DFT results

| compound | system | functional | remark | ¹⁷O QCC (C_Q) [MHz] | EFG asymmetry parameter η |
|---|---|---|---|---|---|
| low-density amorphous InGaZnO4 (5.53 g/cm³) | O atom (bonded to 2 In and 1 Ga; to 2 In and 2 Ga without the defect; 3.01 Å from the defect) at interstitial H (charge -1; as a hydroxyl; nearest metals Ga at 2.3 Å, Ga at 2.4 Å, Ga at 3.0 Å, Ga at 3.0 Å and Ga at 3.1 Å) | r2SCAN | such values missed their lab check; a learned potential made the glass; metals trap two of the electrons, and in HSE06 such forms are almost never as stable as charge +1; includes a lasting rearrangement of the glass; the sign means little, as η is near 1 | 3.03 | 0.95 |